DFT results

According to PBEsol, ScTa3Zr2 (space group P-62m) has an average volume per atom of 20 Å^3/atom.
According to SevenNet-0+D3(BJ) (machine-learned potential), Mg4SnZnO6 (space group P-3m1) has a lowest q = 0 optical phonon frequency ν_opt (minus sign if imaginary) of -80.53 cm^-1.
According to rVV10, CuS (space group Pmmn) has a lowest q = 0 optical phonon frequency ν_opt (minus sign if imaginary) of 109.1 cm^-1.
According to HISS, CuIn2AsSe2 (space group I-4m2) has a theoretical Eg^dir of 1.007 eV.
According to SevenNet-l3i5 (machine-learned potential), Mn4Rh4BiSb3 (space group P-43m) has a G_Hill of 25.24 GPa, a Hill Young's modulus EH of 69.41 GPa, a Γ-point frequency of the computational cell's topmost phonon branch of 203.5 cm^-1, a mixing enthalpy with respect to F-43m MnRhSb and F-43m MnRhBi of 3.362 meV per atom, a Poisson's ratio νH in the Hill approximation of 0.375 and a longitudinal acoustic velocity (polycrystalline average) of 3.829 km s⁻¹.
At the LDA level, Ca3SnSe4 (space group Pm-3m) shows an average volume per atom of 25 Å^3/atom.
According to optB86b-vdW, LaAuZn3 (space group I4mm) (on the lattice of SrAuZn3) has a density of electronic states g(E) within roughly 0.2 eV on either side of the Fermi level of 0.740 states/eV per atom.
According to r2SCAN, Ni2B (space group I4/mcm) (-1% biaxial strain parallel to (001)) has a lowest q = 0 optical phonon frequency ν_opt (minus sign if imaginary) of 153.6 cm^-1.